When Re on Zr's site in monoclinic ZrO2 in P21/c (net spin 0 μB at charge -3 and 1 μB at charge -4, in a metastable form at charge -3) is calculated with DFT-r2SCAN (remark: one charge is never the lowest (negative U); a lower electronic state was found; such values missed their lab check), the Franck–Condon relaxation energy in charge state -3 after a vertical transition from charge state -4 is 0.89 eV, the Huang–Rhys factor in charge state -3, starting from the geometry of charge state -4 is 23, the energy of the effective phonon mode at charge -3, 1D configuration coordinate for the -3/-4 transition is 30 meV, the Franck–Condon relaxation energy in charge state -4 after a vertical transition from charge state -3 is 0.88 eV, the Huang–Rhys factor in charge state -4, starting from the geometry of charge state -3 is 23 and the energy of the effective phonon mode at charge -4, 1D configuration coordinate for the -3/-4 transition is 31 meV.
We ran HISS on the N-H pair (N_i–H_i) in baddeleyite-type HfO2 (net spin moment: 1 μB for charge +1, 0 μB for charge 0, metastable defect configuration for charge 0) (remark: one charge is never the lowest (negative U); such values missed their lab check) and found that its Franck–Condon relaxation energy in charge state +1 after a vertical transition from charge state 0 is 1.54 eV, its Huang–Rhys factor in charge state +1, starting from the geometry of charge state 0 is 39, its energy of the effective phonon mode at charge +1, 1D configuration coordinate for the +1/0 transition is 35 meV, its Franck–Condon relaxation energy in charge state 0 after a vertical transition from charge state +1 is 1.62 eV, its Huang–Rhys factor in charge state 0, starting from the geometry of charge state +1 is 40 and its energy of the effective phonon mode at charge 0, 1D configuration coordinate for the +1/0 transition is 37 meV.
We ran HISS on the Mo interstitial in diamond cubic Si (total magnetic moment 1 μB for q = +1 and 0 μB for q = 0) (remark: such values missed their lab check) and found that its Franck–Condon relaxation energy in charge state +1 after a vertical transition from charge state 0 is 0.10 eV, its Huang–Rhys factor in charge state +1, starting from the geometry of charge state 0 is 3.7, its energy of the effective phonon mode at charge +1, 1D configuration coordinate for the +1/0 transition is 26 meV, its Franck–Condon relaxation energy in charge state 0 after a vertical transition from charge state +1 is 0.09 eV, its Huang–Rhys factor in charge state 0, starting from the geometry of charge state +1 is 3.4 and its energy of the effective phonon mode at charge 0, 1D configuration coordinate for the +1/0 transition is 28 meV.
When Ir substituting for Si in beta-Si3N4 (total magnetic moment 0 μB for q = +1 and 1 μB for q = 0) is calculated with DFT-HSE06 (remark: such values missed their lab check), the Franck–Condon relaxation energy in charge state +1 after a vertical transition from charge state 0 is 0.73 eV, the Huang–Rhys factor in charge state +1, starting from the geometry of charge state 0 is 16, the energy of the effective phonon mode at charge +1, 1D configuration coordinate for the +1/0 transition is 37 meV, the Franck–Condon relaxation energy in charge state 0 after a vertical transition from charge state +1 is 0.78 eV, the Huang–Rhys factor in charge state 0, starting from the geometry of charge state +1 is 16 and the energy of the effective phonon mode at charge 0, 1D configuration coordinate for the +1/0 transition is 39 meV.
When Nb substituting for Ga in CuAu-I ordered InGaAs2 (total magnetic moment 1 μB for q = +1 and 2 μB for q = 0) is calculated with DFT-r2SCAN (remark: such values missed their lab check), the Franck–Condon relaxation energy in charge state +1 after a vertical transition from charge state 0 is 0.10 eV, the Huang–Rhys factor in charge state +1, starting from the geometry of charge state 0 is 4.8, the energy of the effective phonon mode at charge +1, 1D configuration coordinate for the +1/0 transition is 20 meV, the Franck–Condon relaxation energy in charge state 0 after a vertical transition from charge state +1 is 0.10 eV, the Huang–Rhys factor in charge state 0, starting from the geometry of charge state +1 is 4.7 and the energy of the effective phonon mode at charge 0, 1D configuration coordinate for the +1/0 transition is 20 meV.
We ran DFT-r2SCAN on Li substituting for Ga in beta-Ga2O3 in C2/m (6-fold O-coordinated Ga site, mean distance 2.00 Å, total magnetic moment 1 μB for q = -1 and 0 μB for q = -2, metastable configuration for q = -1) (remark: such values missed their lab check) and found that its Franck–Condon relaxation energy in charge state -1 after a vertical transition from charge state -2 is 0.49 eV, its Huang–Rhys factor in charge state -1, starting from the geometry of charge state -2 is 9.6, its energy of the effective phonon mode at charge -1, 1D configuration coordinate for the -1/-2 transition is 32 meV, its Franck–Condon relaxation energy in charge state -2 after a vertical transition from charge state -1 is 0.59 eV, its Huang–Rhys factor in charge state -2, starting from the geometry of charge state -1 is 12 and its energy of the effective phonon mode at charge -2, 1D configuration coordinate for the -1/-2 transition is 38 meV.
When the W interstitial in wurtzite GaN (net spin moment: 0 μB for charge +6, 1 μB for charge +5, metastable defect configuration for charge +5) is calculated with DFT-r2SCAN (remark: the same atoms are lower as another defect; an unsure charge correction; one charge would lose its carrier to a band; such values missed their lab check), the Franck–Condon relaxation energy in charge state +6 after a vertical transition from charge state +5 is 0.76 eV, the Huang–Rhys factor in charge state +6, starting from the geometry of charge state +5 is 25, the energy of the effective phonon mode at charge +6, 1D configuration coordinate for the +6/+5 transition is 26 meV, the Franck–Condon relaxation energy in charge state +5 after a vertical transition from charge state +6 is 0.64 eV, the Huang–Rhys factor in charge state +5, starting from the geometry of charge state +6 is 22 and the energy of the effective phonon mode at charge +5, 1D configuration coordinate for the +6/+5 transition is 24 meV.
When Te substituting for O in α-quartz SiO2 in P3_221 (total magnetic moment 1 μB for q = +1 and 0 μB for q = 0) is calculated with DD-r2SCAN (remark: such values missed their lab check), the Franck–Condon relaxation energy in charge state +1 after a vertical transition from charge state 0 is 0.97 eV, the Huang–Rhys factor in charge state +1, starting from the geometry of charge state 0 is 21, the energy of the effective phonon mode at charge +1, 1D configuration coordinate for the +1/0 transition is 35 meV, the Franck–Condon relaxation energy in charge state 0 after a vertical transition from charge state +1 is 0.99 eV, the Huang–Rhys factor in charge state 0, starting from the geometry of charge state +1 is 21 and the energy of the effective phonon mode at charge 0, 1D configuration coordinate for the +1/0 transition is 36 meV.
We ran DFT-r2SCAN on the Ti interstitial in 4H-SiC (total magnetic moment 3 μB for q = +1 and 2 μB for q = 0) (remark: the spin is unsure; such values missed their lab check) and found that its Franck–Condon relaxation energy in charge state +1 after a vertical transition from charge state 0 is 0.25 eV, its Huang–Rhys factor in charge state +1, starting from the geometry of charge state 0 is 3.8, its energy of the effective phonon mode at charge +1, 1D configuration coordinate for the +1/0 transition is 53 meV, its Franck–Condon relaxation energy in charge state 0 after a vertical transition from charge state +1 is 0.22 eV, its Huang–Rhys factor in charge state 0, starting from the geometry of charge state +1 is 3.4 and its energy of the effective phonon mode at charge 0, 1D configuration coordinate for the +1/0 transition is 50 meV.
We ran DD-r2SCAN on Ir substituting for Al in α-Al2O3 (total magnetic moment 2 μB for q = -2 and 1 μB for q = -3) (remark: one charge is never the lowest (negative U); the spin is unsure; such values missed their lab check) and found that its Franck–Condon relaxation energy in charge state -2 after a vertical transition from charge state -3 is 2.71 eV.
When N substituting for O in InGaZnO4 in P2/m (cation-ordered structure, O site coordinated by 2 Ga + 2 Zn, average distance 1.99 Å, total magnetic moment 2 μB for q = +1 and 1 μB for q = 0, metastable configuration for q = 0) is calculated with DD-r2SCAN (remark: one charge is never the lowest (negative U); such values missed their lab check), the Franck–Condon relaxation energy in charge state +1 after a vertical transition from charge state 0 is 0.83 eV, the Huang–Rhys factor in charge state +1, starting from the geometry of charge state 0 is 23, the energy of the effective phonon mode at charge +1, 1D configuration coordinate for the +1/0 transition is 30 meV, the Franck–Condon relaxation energy in charge state 0 after a vertical transition from charge state +1 is 0.98 eV, the Huang–Rhys factor in charge state 0, starting from the geometry of charge state +1 is 24 and the energy of the effective phonon mode at charge 0, 1D configuration coordinate for the +1/0 transition is 35 meV.